Calculated properties

| formula | space group | functional | remark | net moment [μB/atom] |
|---|---|---|---|---|
| Cu3AlO6 | R3 | DFT (r2SCAN) | the magnetic order is undecided | 0.20 |
| IrV2O7 | C2/c | r²SCAN+rVV10 | - | 0.00 |
| HfNb5C4 | C2/m | DFT (r2SCAN) | - | 0.00 |
| Cs2AuBi | Cmcm | DFT (r2SCAN) | - | 0.00 |
| orthorhombic perovskite GdRuO3 | - | DFT (r2SCAN) | the magnetic order is undecided | 0.00 |
| InVO3 | C2 | r²SCAN+U | - | 0.00 |
| AgCuRhTiO4 | Pm | r²SCAN+U | - | 0.00 |
| NiAl2ZrN4 | C2/m | DFT (r2SCAN) | - | 0.00 |
| Sr2Gd2Lu2NiTe5 | Cm | DFT (r2SCAN) | the magnetic order is undecided | 0.00 |
| FeIr | P4/nmm | DFT (r2SCAN) | - | 0.00 |
| spinel-type Fe2AlO4 | - | r²SCAN+U | - | 0.00 |
| TiTaReAu | P4/nmm | DFT-PBEsol | - | 0.00 |
| Co2Zr2TaN5 | Cm | DFT (r2SCAN) | - | 0.00 |
| Cd3Be2O5 | P21/c | DFT (r2SCAN) | - | 0.00 |
| LuMn4Si2 | P42/mnm | DFT (r2SCAN) | - | 0.00 |
| Ti3C | P4_2/mnm | DFT (r2SCAN) | the magnetic order is undecided | 0.16 |
| IrSbTe4 | P-1 | r²SCAN+rVV10 | - | 0.00 |
| Ruddlesden-Popper Sr3Mo2O7 | - | r²SCAN+rVV10 | - | 0.00 |
| Bi2O3 | R-3c | DFT (r2SCAN) | - | 0.00 |
| PtSn3O5 | P-3m1 | r²SCAN+rVV10 | - | 0.00 |
| Nb2PdSn2 | C2/m | DFT-PBEsol | - | 0.00 |
| YMo2N5 | Pnc2 | DFT (r2SCAN) | - | 0.00 |
| Ag3GaSnO5 | P-1 | r²SCAN+rVV10 | - | 0.00 |
| calcite-type AlBO3 | - | DFT (r2SCAN) | - | 0.00 |